hydroxylated monoclinic ZrO$_{2}$ ($\bar{1}$11) surface with a bridging OH density of 4.5 nm⁻², reaction C4H9O2* + H2O → C4H10O2 + OH* at a full inhibitor layer of butanal (bound by butanal + H* → C4H9O*; 3.0 per nm²), supercell area of 1.33 nm² | r2SCAN+rVV10 | Bader charge on the reacting H atom in the transition state: 0.63 e
a-TiO$_{2}$ (4.1 OH/nm²), reaction O-H* + Ru(EtCp)2 → O-Ru(EtCp)* + EtCpH (Ru(EtCp)2 = bis(ethylcyclopentadienyl)ruthenium) at a full inhibitor layer of ethanol (bound by EtOH + OH* → C2H5O* + H2O; 4.1 per nm²), less one molecule per cell,, supercell area of 1.46 nm² | r2SCAN+rVV10 (remark: an unconfirmed saddle; one patch of a glass that a learned potential made) | Bader charge on the reacting H atom in the transition state: 0.46 e | Bader charge on the reacting Ru atom in the transition state: 0.79 e | Bader charge on the reacting C atom in the transition state: -0.21 e
amorphous HfO2 with 6.7 OH per nm², reaction O-H* + HfCp(NMe2)3 → O-Hf(C5H5)(NMe2)2* + HNMe2 (HfCp(NMe2)3 = (cyclopentadienyl)tris(dimethylamido)hafnium) at a full inhibitor layer of (dimethylamino)trimethylsilane (bound by SiMe3(NMe2) + H* → SiC3H9* + C2H7N; 2.5 per nm²), less one molecule per cell,, 1.19 nm² cell | r2SCAN+rVV10 (remark: one patch of a glass that a learned potential made) | Bader charge on the reacting H atom in the transition state: 0.56 e | Bader charge on the reacting Hf atom in the transition state: 2.35 e | Bader charge on the reacting N atom in the transition state: -1.24 e
bare Co(0001), reaction [C6H5N]H* + Hf(NMe2)4 → [C6H5N]Hf(NMe2)3* + HNMe2 (Hf(NMe2)4 = tetrakis(dimethylamido)hafnium) at a full inhibitor layer of aniline (bound by aniline → C6H6N* + ½ H2; 2.0 per nm²), less one molecule per cell,, 1.47 nm² cell | r2SCAN+rVV10 | Bader charge on the reacting H atom in the transition state: 0.46 e | Bader charge on the reacting Hf atom in the transition state: 2.52 e
α-cristobalite SiO$_{2}$(101) with 4.9 Q3 silanols (single Si-OH) per nm², reaction O-H* + Hf(MeCp)2Me(OMe) → O-Hf(MeCp)2Me* + MeOH (first ligand exchange), surface supercell of 1.63 nm² | r2SCAN+rVV10 | Bader charge on the reacting H atom in the transition state: 0.65 e | Bader charge on the reacting Hf atom in the transition state: 2.27 e
otherwise hydrogen-covered 4H-SiC(000$\bar{1}$), reaction CH3* → CH2* + H* (decomposition of an adsorbed fragment; the group's H moves to a surface C atom that is two bonds from its site) at two neighbouring top atoms (C-CH3 and bare C), surface supercell of 0.98 nm² | r2SCAN+rVV10 | Bader charge on the reacting H atom in the transition state: 0.12 e
bare copper(111), reaction C4H10O3P* + H2O → BuPO3H2 + OH* at a full inhibitor layer of butylphosphonic acid (bound by BuPO3H2 → PC4H10O3* + ½ H2; 5.4 per nm²), supercell area of 1.48 nm² | r2SCAN+rVV10 (remark: other bonds change too) | Bader charge on the reacting H atom in the transition state: 0.68 e
pristine α-Al$_{2}$O$_{3}$(0001), etch step *OH + *OH → *O + H2O(g) (H2O forming from OH and a neighbouring OH; once the site has reacted with 2 HCl), cell area 1.37 nm² | r2SCAN+rVV10 | Bader charge on the reacting H atom in the transition state: 0.66 e
a-InGaZnO$_{4}$ (6.9 OH/nm²), reaction O-H* + MoO2Cl2 → O-MoOCl2(OH)*, supercell area of 1.16 nm² | r2SCAN+rVV10 (remark: one patch of a glass that a learned potential made; the slab has a lower form) | Bader charge on the reacting H atom in the transition state: 0.63 e | Bader charge on the reacting Mo atom in the transition state: 2.66 e
amorphous Si3N4 with 4.3 NH2 and 4.3 NH per nm², reaction N-H* + Mo(NMe2)4 → N-Mo(NMe2)3* + HNMe2 (Mo(NMe2)4 = tetrakis(dimethylamido)molybdenum) at a full inhibitor layer of acetic acid (bound by AcOH + NH2* → C2H3O2* + NH3; 4.3 per nm²), less one molecule per cell,, 1.16 nm² cell | r2SCAN+rVV10 (remark: one patch of a glass that a learned potential made; the slab has a lower form) | Bader charge on the reacting H atom in the transition state: 0.49 e | Bader charge on the reacting Mo atom in the transition state: 1.98 e
hydroxylated wurtzite ZnO(0001), with 5.6 bridging OH per nm², reaction O-H* + Sn(iPr)(NMe2)3 → O-Sn(iPr)(NMe2)2* + HNMe2 (first ligand exchange), 1.08 nm² cell | r2SCAN+rVV10 (remark: the polar slab has an unscreened field) | Bader charge on the reacting H atom in the transition state: 0.55 e | Bader charge on the reacting Sn atom in the transition state: 2.19 e | Bader charge on the reacting N atom in the transition state: -1.20 e
adsorbate-free Ru(0001), reaction C5H5* → C5H4* + H* (ligand's decomposition on a metal; following CpH → C5H5* + H), surface supercell of 1.01 nm² | r2SCAN+rVV10 | Bader charge on the reacting H atom in the transition state: -0.04 e